HSE06 run on B3Ba4KN6 (space group Im-3m, no. 229) finished: calculated band gap = 3.08 eV